Computed values

* Al3BC3 [P63/mmc]: derived from HSE06 under pressure (with r2SCAN's cells and pressures) magnitude of the band gap volume deformation potential (HSE06) 0.74 eV
* ScAl3C3 [Pnma]: derived from HSE06 under pressure (with r2SCAN's cells and pressures) magnitude of the band gap volume deformation potential (HSE06) 0.79 eV